crystal & space group & system & theory & remark & result \\
\hline
CsCl-type AuMg & - & (001) single crystal, transport along [100], fully diffuse surface scattering (p = 0) & r²SCAN + a Boltzmann size-effect model & not checked against measurements; its bulk resistivity comes from a calculation that missed its lab check & resistivity at 295 K for a film thickness of 5 nm 13.5 μΩ·cm; resistivity at 295 K for a film thickness of 10 nm 9.78 μΩ·cm; resistivity at 295 K for a film thickness of 20 nm 7.76 μΩ·cm \\
hcp Pb & - & (10$\bar{1}$1) single crystal, in-plane transport perpendicular to [$\bar{1}$2$\bar{1}$0], fully diffuse surface scattering (p = 0) & r²SCAN + a Boltzmann size-effect model & the phonons aren't converged; the lattice has imaginary phonons at 295 K in one or more functionals & resistivity at 295 K for a film thickness of 5 nm 35.8 μΩ·cm; resistivity at 295 K for a film thickness of 10 nm 30.3 μΩ·cm; resistivity at 295 K for a film thickness of 20 nm 27.7 μΩ·cm \\
D022 Pd$_{3}$Ta & I4/mmm, no. 139 & (110) single crystal, in-plane transport perpendicular to [1$\bar{1}$1], fully diffuse surface scattering (p = 0) & r²SCAN + a Boltzmann size-effect model & not checked against measurements; its bulk resistivity comes from a calculation that missed its lab check & resistivity at 295 K for a film thickness of 5 nm 27.5 μΩ·cm; resistivity at 295 K for a film thickness of 10 nm 19.1 μΩ·cm; resistivity at 295 K for a film thickness of 20 nm 14.5 μΩ·cm \\
YIr2Si2 & I4/mmm & averaged over orientations, single crystal with fully diffuse surfaces & r²SCAN with spin–orbit coupling + a Boltzmann size-effect model & not checked against measurements; its bulk resistivity comes from a calculation that missed its lab check & resistivity at 295 K for a film thickness of 5 nm 40.5 μΩ·cm; resistivity at 295 K for a film thickness of 10 nm 31.2 μΩ·cm; resistivity at 295 K for a film thickness of 20 nm 26.1 μΩ·cm; resistivity at 295 K for a film thickness of 50 nm 23.1 μΩ·cm \\
D022 Ni$_{3}$Ta & - & (100) single crystal, in-plane transport perpendicular to [010], fully diffuse surface scattering (p = 0) & r²SCAN + a Boltzmann size-effect model & not checked against measurements; its bulk resistivity comes from a calculation that missed its lab check & resistivity at 295 K for a film thickness of 5 nm 26.0 μΩ·cm; resistivity at 295 K for a film thickness of 10 nm 19.0 μΩ·cm; resistivity at 295 K for a film thickness of 20 nm 15.1 μΩ·cm \\
hexagonal PbPt & P6$_{3}$/mmc, no. 194 & orientation-averaged, single crystal, diffuse surface scattering (p = 0) & RPBE + a Boltzmann size-effect model & not checked against measurements; its bulk resistivity comes from a calculation that missed its lab check & resistivity at 295 K for a film thickness of 5 nm 35.4 μΩ·cm; resistivity at 295 K for a film thickness of 10 nm 29.2 μΩ·cm; resistivity at 295 K for a film thickness of 20 nm 26.0 μΩ·cm; resistivity at 295 K for a film thickness of 50 nm 24.2 μΩ·cm \\
beta-WB & Cmcm, no. 63 & (111) single crystal, in-plane transport perpendicular to [10$\bar{1}$], fully diffuse surface scattering (p = 0) & r²SCAN + a Boltzmann size-effect model & not checked against measurements; its bulk resistivity comes from a calculation that missed its lab check & resistivity at 295 K for a film thickness of 5 nm 19.5 μΩ·cm; resistivity at 295 K for a film thickness of 10 nm 16.0 μΩ·cm; resistivity at 295 K for a film thickness of 20 nm 14.1 μΩ·cm \\
orthorhombic NiMgGe & Pnma, no. 62 & (001) single crystal, transport along [010], fully diffuse surface scattering (p = 0) & r²SCAN + a Boltzmann size-effect model & not checked against measurements; its bulk resistivity comes from a calculation that missed its lab check & resistivity at 295 K for a film thickness of 5 nm 22.4 μΩ·cm; resistivity at 295 K for a film thickness of 10 nm 17.8 μΩ·cm; resistivity at 295 K for a film thickness of 20 nm 15.2 μΩ·cm \\
CrB-type VB & - & orientation-averaged, single crystal, diffuse surface scattering (p = 0) & RPBE + a Boltzmann size-effect model & not checked against measurements; its bulk resistivity comes from a calculation that missed its lab check & resistivity at 295 K for a film thickness of 5 nm 23.8 μΩ·cm; resistivity at 295 K for a film thickness of 10 nm 17.5 μΩ·cm; resistivity at 295 K for a film thickness of 20 nm 14.1 μΩ·cm; resistivity at 295 K for a film thickness of 50 nm 12.0 μΩ·cm \\
β-CuPd & - & orientation-averaged, single crystal, diffuse surface scattering (p = 0) & PBEsol + a Boltzmann size-effect model & not checked against measurements; its bulk resistivity comes from a calculation that missed its lab check & resistivity at 295 K for a film thickness of 5 nm 13.1 μΩ·cm; resistivity at 295 K for a film thickness of 10 nm 9.06 μΩ·cm; resistivity at 295 K for a film thickness of 20 nm 6.79 μΩ·cm; resistivity at 295 K for a film thickness of 50 nm 5.32 μΩ·cm \\
tetragonal In & I4/mmm, no. 139 & (110) single crystal, transport along [1$\bar{1}$1], fully diffuse surface scattering (p = 0) & r²SCAN + a Boltzmann size-effect model & - & resistivity at 295 K for a film thickness of 5 nm 18.2 μΩ·cm; resistivity at 295 K for a film thickness of 10 nm 14.1 μΩ·cm; resistivity at 295 K for a film thickness of 20 nm 11.9 μΩ·cm \\
L12 PdCu3 & Pm-3m & (111) top surface, current along [10-1], single crystal with fully diffuse surfaces & r²SCAN + a Boltzmann size-effect model & not checked against measurements; its bulk resistivity comes from a calculation that missed its lab check & resistivity at 295 K for a film thickness of 5 nm 10.5 μΩ·cm; resistivity at 295 K for a film thickness of 10 nm 6.78 μΩ·cm; resistivity at 295 K for a film thickness of 20 nm 4.81 μΩ·cm \\
β1-NiZn & P4/mmm & (110) top surface, current along [001], single crystal with fully diffuse surfaces & r²SCAN + a Boltzmann size-effect model & not checked against measurements; its bulk resistivity comes from a calculation that missed its lab check & resistivity at 295 K for a film thickness of 5 nm 6.36 μΩ·cm; resistivity at 295 K for a film thickness of 10 nm 4.76 μΩ·cm; resistivity at 295 K for a film thickness of 20 nm 3.77 μΩ·cm \\
tetragonal Ag$_{2}$SrSi$_{2}$ & I4/mmm, no. 139 & (100) single crystal, transport along [010], fully diffuse surface scattering (p = 0) & r²SCAN + a Boltzmann size-effect model & not checked against measurements; its bulk resistivity comes from a calculation that missed its lab check & resistivity at 295 K for a film thickness of 5 nm 27.5 μΩ·cm; resistivity at 295 K for a film thickness of 10 nm 19.9 μΩ·cm; resistivity at 295 K for a film thickness of 20 nm 15.7 μΩ·cm \\
orthorhombic Pd$_{2}$Nb & Immm, no. 71 & (011) single crystal, transport along [100], fully diffuse surface scattering (p = 0) & r²SCAN + a Boltzmann size-effect model & not checked against measurements; its bulk resistivity comes from a calculation that missed its lab check & resistivity at 295 K for a film thickness of 5 nm 15.4 μΩ·cm; resistivity at 295 K for a film thickness of 10 nm 12.4 μΩ·cm; resistivity at 295 K for a film thickness of 20 nm 10.9 μΩ·cm \\
NiAs-type RhTe & - & (10$\bar{1}$1) single crystal, in-plane transport perpendicular to [$\bar{1}$2$\bar{1}$0], fully diffuse surface scattering (p = 0) & r²SCAN + a Boltzmann size-effect model & not checked against measurements; its bulk resistivity comes from a calculation that missed its lab check & resistivity at 295 K for a film thickness of 5 nm 29.7 μΩ·cm; resistivity at 295 K for a film thickness of 10 nm 25.7 μΩ·cm; resistivity at 295 K for a film thickness of 20 nm 23.8 μΩ·cm \\
cubic CuPt$_{7}$ & Fm$\bar{3}$m, no. 225 & orientation-averaged, single crystal, diffuse surface scattering (p = 0) & PBEsol + a Boltzmann size-effect model & not checked against measurements; its bulk resistivity comes from a calculation that missed its lab check & resistivity at 295 K for a film thickness of 5 nm 13.2 μΩ·cm; resistivity at 295 K for a film thickness of 10 nm 10.6 μΩ·cm; resistivity at 295 K for a film thickness of 20 nm 9.27 μΩ·cm; resistivity at 295 K for a film thickness of 50 nm 8.49 μΩ·cm \\
half-Heusler MgNiSb & F-43m & averaged over orientations, single crystal with fully diffuse surfaces & r²SCAN with spin–orbit coupling + a Boltzmann size-effect model & not checked against measurements; its bulk resistivity comes from a calculation that missed its lab check & resistivity at 295 K for a film thickness of 5 nm 19.2 μΩ·cm; resistivity at 295 K for a film thickness of 10 nm 14.2 μΩ·cm; resistivity at 295 K for a film thickness of 20 nm 11.5 μΩ·cm; resistivity at 295 K for a film thickness of 50 nm 9.88 μΩ·cm \\
Mo2CoB2 & Immm & (010) top surface, current along [100], single crystal with fully diffuse surfaces & r²SCAN + a Boltzmann size-effect model & not checked against measurements; its bulk resistivity comes from a calculation that missed its lab check & resistivity at 295 K for a film thickness of 5 nm 32.2 μΩ·cm; resistivity at 295 K for a film thickness of 10 nm 26.2 μΩ·cm; resistivity at 295 K for a film thickness of 20 nm 23.2 μΩ·cm \\
tetragonal RhMg$_{2}$ & I4/mmm, no. 139 & (110) single crystal, transport along [1$\bar{1}$0], fully diffuse surface scattering (p = 0) & r²SCAN + a Boltzmann size-effect model & not checked against measurements; its bulk resistivity comes from a calculation that missed its lab check & resistivity at 295 K for a film thickness of 5 nm 14.0 μΩ·cm; resistivity at 295 K for a film thickness of 10 nm 10.8 μΩ·cm; resistivity at 295 K for a film thickness of 20 nm 8.91 μΩ·cm \\
cubic ZrP & Fm$\bar{3}$m, no. 225 & (001) single crystal, in-plane transport perpendicular to [110], fully diffuse surface scattering (p = 0) & r²SCAN + a Boltzmann size-effect model & not checked against measurements; its bulk resistivity comes from a calculation that missed its lab check & resistivity at 295 K for a film thickness of 5 nm 32.9 μΩ·cm; resistivity at 295 K for a film thickness of 10 nm 30.3 μΩ·cm; resistivity at 295 K for a film thickness of 20 nm 29.0 μΩ·cm \\
D022 Ni$_{3}$V & - & (111) single crystal, in-plane transport perpendicular to [1$\bar{1}$0], fully diffuse surface scattering (p = 0) & r²SCAN + a Boltzmann size-effect model & not checked against measurements; its bulk resistivity comes from a calculation that missed its lab check & resistivity at 295 K for a film thickness of 5 nm 23.7 μΩ·cm; resistivity at 295 K for a film thickness of 10 nm 18.1 μΩ·cm; resistivity at 295 K for a film thickness of 20 nm 15.2 μΩ·cm \\
Ni$_{3}$Mg$_{2}$Si Laves phase & - & (10$\bar{1}$0) single crystal, transport along [$\bar{1}$2$\bar{1}$0], fully diffuse surface scattering (p = 0) & r²SCAN + a Boltzmann size-effect model & not checked against measurements; its bulk resistivity comes from a calculation that missed its lab check & resistivity at 295 K for a film thickness of 5 nm 46.2 μΩ·cm; resistivity at 295 K for a film thickness of 10 nm 34.9 μΩ·cm; resistivity at 295 K for a film thickness of 20 nm 28.9 μΩ·cm \\
Ti2Rh & I4/mmm & (100) top surface, current in that plane and perpendicular to [010], single crystal with fully diffuse surfaces & r²SCAN + a Boltzmann size-effect model & not checked against measurements; its bulk resistivity comes from a calculation that missed its lab check & resistivity at 295 K for a film thickness of 5 nm 46.6 μΩ·cm; resistivity at 295 K for a film thickness of 10 nm 31.1 μΩ·cm; resistivity at 295 K for a film thickness of 20 nm 22.8 μΩ·cm \\